DFT results

An Ir-on-In substitution in β-indium monoselenide (1 in 16) was studied in r2SCAN+rVV10 (remark: doubtful), where its net spin magnetisation per cell equals 0.222 μB and its maximum local spin moment equals 0.130 μB.
The (001) surface of Ir2Si (No. 62) (15.3 Å film) was studied in LDA, where its density of states within about 0.2 eV of the Fermi energy equals 0.564 states/eV per atom.
The (010) surface of ordered Rb0.6Li0.4I (No. 71) (9.1 Å film) was studied in HISS, where its calculated band gap equals 4.48 eV.
La4AsN3 (No. 221) was studied in PBEsol+D3(BJ) (remark: doubtful: it includes the strain energy of another functional's geometry), where its ΔE_mix vs. Fm-3m LaN and Fm-3m LaAs equals 341.1 meV per atom.
In experiments on MgTiO3 (geikielite, R-3), the band gap is 3.7 eV. MgTiO3 (magnesium titanate) (No. 2) was studied in WC, where its calculated Eg (direct) equals 3.650 eV.
A Re-on-Mg substitution in akimotoite (magnesium metasilicate) (No. 148) (1 in 14) was studied in r2SCAN, where its substitution energy E_sub equals 8.48 eV.
A Ni-on-P substitution in enargite-type copper selenophosphate (1 in 4) was studied in BEEF-vdW, where its calculated energy separation between the highest filled and lowest empty states equals 0.000 eV.
The (10-10) surface of Y3PtPd2In3 (No. 189) (19.7 Å film) was studied in HSE12s, where its work function φ equals 3.37 eV.
A 2D sheet of HfSeHBr (No. 160) (2 layers) was studied in BEEF-vdW, where its harmonic average of the effective mass of holes over crystal directions equals 0.576 m₀.
Within PBEsol, a neutral Al vacancy defect (site 1 of 4) in In3Al4P2As5 (No. 8) (42-atom cell) (remark: doubtful) is found to have a calculated largest spacing between adjacent energy levels near the Fermi level of 0.927 eV.
The (010) surface of La2Se3 (lanthanum(III) selenide) (No. 11) (10.6 Å film) was studied in HSE06, where its mean nearest-neighbour distance equals 2.892 Å, its slab thickness between the outermost nuclei equals 11.75 Å and its smallest interatomic separation equals 2.756 Å.
Within HSE06, Mg2Cd3S5 (Imm2) is found to have a lattice parameter a of 4.101 Å, a unit-cell edge length b of 20.48 Å, a cell parameter along the c axis of 5.791 Å, a calculated density of 3.729 g cm⁻³, a mean nearest-neighbour distance of 2.488 Å and a smallest interatomic separation of 2.450 Å.